Ru(0001), with a full layer of H in fcc hollows, surface Ru atom (bonded to 2 H and 9 Ru, and to 2 C of the adsorbate; 0.3 Å above the adsorbate-free surface's top heavy atom) beside intact adsorbed 3-hexyne, coverage 0.99 per nm² by r2SCAN on r2SCAN+rVV10 geometries (remark: at best metastable, as a reacted form is lower; a bond of the surface opens) -> Bader charge of Ru (ground state) 0.24 e, Bader charge of Ru (with the core hole, counting its charge) -0.08 e